First-principles data

1. tetragonal Al2 Cu9 Ge1 [P4/mmm]: r2SCAN interband ε2 (3 eV) 9.5, interband ε2 (5 eV) 6.8
2. orthorhombic Ir1 Si3 Y2 [Fmmm]: r2SCAN permittivity at 633 nm (ε1) 8.0, permittivity at 633 nm (ε2) 17
3. Pt6AgZn10 [P-31m]: r2SCAN colour CIELAB (L*) 85, colour CIELAB (a*) 4, colour CIELAB (b*) 9, colour CIELAB (C*) 10
4. monoclinic As2 O9 Sr2 Ti1 [Cc]: r2SCAN shear modulus 47.4 GPa, Young's modulus 122 GPa, Poisson ratio 0.29, density 4.67 g/cm³, hydrostatic bulk modulus 92.7 GPa, universal anisotropy index 0.72